Calculated properties

| formula | symmetry | system | method | remark | result |
|---|---|---|---|---|---|
| CaZnSi | P6₃/mmc, hexagonal | structure optimized with r2SCAN | LAK | - | mean Fermi velocity vF 4.10 ×10⁵ m/s |
| Ca-doped m-HfO₂ (P21/c), 3.12 cat% Ca, with 1.56% compensating O vacancies | - | in-plane cell vectors of the polar phase's (001) plane scaled by +3% biaxial strain, own orientation of lowest energy, one special quasi-random Hf₃₁CaO₆₃ cell | r²SCAN+rVV10 | not checked against measurements | shortest edge length of the pseudo-cubic unit cell 5.086 Å; intermediate edge length of the pseudocubic cell 5.172 Å; largest of the three pseudocubic cell lengths 5.392 Å |
| ZrO₂:Sr (Pca2₁, 3.12% cation-site substitution, 1.56% of O sites vacant for charge balance) | - | in-plane cell vectors of the polar phase's (111) plane scaled by 0% biaxial strain, own orientation of lowest energy, one special quasi-random Zr₃₁SrO₆₃ cell | DFT-LDA | not checked against measurements | shortest edge length of the pseudo-cubic unit cell 5.022 Å; intermediate edge length of the pseudocubic cell 5.053 Å; largest of the three pseudocubic cell lengths 5.222 Å |
| ZnTe | F-43m | Ta on Zn's site | HSE06 hybrid DFT | - | Ta–Zn nearest-neighbour bond length for charge -1 2.63 Å; displacement of Ta from the lattice site in charge state -1 0.42 Å |
| free-standing Hf₀.₅Zr₀.₅O₂ slab (parent phase: monoclinic P21/c, orientation: (010), cation layers: 6) | - | alternating Hf and Zr planes, 2 O per surface per 27 Å² cell replaced by 2 F each | HSE06 on r²SCAN+rVV10 geometries | not checked against measurements | surface energy (mean of both faces, relative to the crystal and free HF and H2O at 0 K) -1.1 J m-2; relative energy ΔE with the bulk m-phase (P21/c) and isolated HF and H₂O at 0 K as reference states -298.5 meV per cation; total-energy change per oxygen atom of the bare film replaced by 2 F, with uptake of HF and release of H₂O (exothermic if negative) -2.019 eV; absolute vacuum-level difference between the two surfaces 0.02 eV; ΔIP vs. bare film (bulk VBM reference, mean of both surfaces) 0.99 eV |
| bilayer of H-WSTe (S-W-Te from the bottom) on MoSe2 sliding from AbA BcB to AbA CaC stacking | - | site letters run upward, cations lowercase and anions uppercase, layers constrained to equal in-plane lattice constants | r²SCAN+rVV10 | not checked against measurements | lattice const. 3.326 Å; biaxial strain in the MoSe₂ layer 0.72 %; biaxial strain of the H-WSTe (S-W-Te from the bottom) layer -0.72 %; magnitude of the electrostatic potential step across a lone H-WSTe layer on this lattice 1.475 V; change in the potential step ΔV = V(vacuum above) − V(vacuum below) 129.1 mV; switchable vertical polarization in 2D (half the absolute difference in areal dipole density between the two states) 0.571 pC/m |
| gas-phase reaction AlCl2(OSiMe3) → AlCl2 + OSiMe3 | - | - | ωB97M(2)//PBE0-D3(BJ) | not checked against measurements | bond dissociation energy at 298 K (as an enthalpy) 555.4 kJ mol⁻¹ |
| gas-phase reaction Zr(OH)(OMe)3 → Zr(OH)(OMe)2 + OMe | - | - | a collision-limit estimate on ωB97M-V//PBE0-D3(BJ) | not checked against measurements | upper-bound log10 k(p→∞) at 200 °C, with k in s⁻¹ -32.3; upper-bound log10 k(p→∞) at 300 °C, with k in s⁻¹ -23.3; upper-bound log10 k(p→∞) at 400 °C, with k in s⁻¹ -16.9 |
| amorphous indium gallium zinc oxide with an atomic ratio of In:Ga:Zn = 4:1:1 | - | O atom (bonded to 4 In; 2.74 Å from the defect) at an O vacancy holding two H (charge 0; as two H on metals; the missing O was bonded to 3 In and 1 Zn; nearest metals In at 2.1 Å, In at 2.1 Å, In at 2.1 Å, In at 3.3 Å and In at 3.8 Å) | r2SCAN meta-GGA | such values missed their lab check; a learned potential made the glass; includes a lasting rearrangement of the glass | NQCC C_Q for ¹⁷O 1.37 MHz; quadrupolar asymmetry parameter ηQ 0.60 |
| the reaction cyclo[CH(SiH2)CHCHCHCH]* → (Cp)* + SiH2* on Ni-terminated δ-Ni2Si(100) (axes b < a < c) | - | - | harmonic transition-state theory on rev-vdW-DF2 | this method missed its lab check on barriers; no saddle, as the path falls straight to the products | log10 of the forward rate coefficient in s⁻¹ at 200 °C 6.7; log10 of the forward rate coefficient in s⁻¹ at 300 °C 8.0; log10 of the forward rate coefficient in s⁻¹ at 400 °C 9.0; log10 of the reverse rate constant in s⁻¹ at 300 °C, per site at unit coverages 8.4 |
| gas-phase reaction TeH(NEt2) → Te + HNEt2 | - | - | transition-state theory on ωB97M-V//PBE0-D3(BJ) | not checked against measurements; the products need a change of spin | log10 k∞ (s⁻¹) at 200 °C -2.5; log10 k∞ (s⁻¹) at 300 °C 0.3; log10 k∞ (s⁻¹) at 400 °C 2.2 |
| the aqueous cleavage of the In-N bond of In(OH)F(H2O)-NHIn(OH)2(H2O) (a cluster model of InN) by F⁻ | - | 3 further explicit waters, etchant at 1 mol/L, a path on which the metal first binds the new group | ωB97M-V/SMD//B3LYP-D4 | this method missed its lab check; the change with temperature is unreliable; the metal has fewer neighbors than in many solids, so may react far more easily than its film; the metal may hold too few waters; ωB97M-V's barriers on metals are below measured ones; forms with a further bridge, which can be much lower, were left out | free energy of activation ΔG_act (80 °C, max. rise from reactants or any prior minimum) 65.6 kJ mol⁻¹; log10 k (Eyring, per bond, k in s⁻¹, 80 °C, 1 M etchant) 3.2 |
| the reaction Rh(cyclo[CH2CHCHCHCHCH])(MeCp)* → Rh(MeCp)* + cyclo[CH2CHCHCHCHCH]* on Rh(211) | - | - | r²SCAN+rVV10//rev-vdW-DF2 | this method puts whole depositions too far uphill; a bond is so stretched that an adsorbate may be little more than its pieces; the slab's lower magnetic state isn't used | reaction energy for separately adsorbed reactants and products -0.35 eV |
| CH₂CH(O)CHCH* → CH₂CH(O)CHC* + H* on Ir(111) | - | - | harmonic transition-state theory on RPBE//rev-vdW-DF2 | - | log10 of the forward rate coefficient in s⁻¹ at 200 °C 12.1; log10 of the forward rate coefficient in s⁻¹ at 300 °C 12.2; log10 of the forward rate coefficient in s⁻¹ at 400 °C 12.4; log10 of the reverse rate constant in s⁻¹ at 300 °C, per site at unit coverages 8.2 |
| an isolated pair of neutral B and Cd atoms | - | lowest electronic state found | scalar-relativistic r²SCAN | - | excitation energy from the lowest to the next electron configuration found at 0.7 Å 0.17 eV; excitation energy from the lowest to the next electron configuration found at 0.8 Å 0.02 eV; excitation energy from the lowest to the next electron configuration found at 0.9 Å 0.14 eV; excitation energy from the lowest to the next electron configuration found at 1 Å 0.28 eV; excitation energy from the lowest to the next electron configuration found at 1.1 Å 0.38 eV; excitation energy from the lowest to the next electron configuration found at 1.2 Å 0.42 eV |
| diamond cubic silicon | Fd3̄m, cubic | interstitial Au atom (Auᵢ), charge 0, spin 1/2, about Td symmetry, nucleus: Si with 4 Si at 2.34 to 2.44 Å and 1 Au at 2.49 Å, 2.49 Å from the atom with the most spin, mean of 4 alike | PBEsol on HSE06 geometries | this charge is never the stable one; probably depends on the cell's size; the isotropic part lacks core polarization | isotropic part of the ²⁹Si hyperfine tensor -44.3 MHz; silicon-29 dipolar hyperfine coupling constant (A∥ − A_iso)/2 0.25 MHz |